DFT results

Crystal, Method, Single-shot GW inelastic MFP of excited electrons at 5 eV [nm]
TlSe-type InGaSe2, G0W0@r2SCAN, 3.5